Computed values

An O atom (neighbours Ga at 1.97 Å (which has 5 O), Zn at 2.01 Å (4 O), Zn at 2.09 Å (4 O), In at 2.25 Å (5 O); 2.48 Å from the defect) at an O vacancy holding one H (charge +1; as H on metal; the missing O was bonded to 1 In, 1 Ga and 2 Zn; nearest metals Zn at 1.7 Å, Zn at 1.8 Å, Ga at 2.1 Å, In at 3.0 Å and Zn at 3.2 Å) in amorphous InGaZnO4 (cooled at 3 K/ps) was studied in LAK on r2SCAN geometries (remark: such values missed their lab check; a learned potential made the glass; includes a lasting rearrangement of the glass), where its oxygen-17 quadrupolar coupling C_Q equals -3.23 MHz and its ηQ equals 0.82.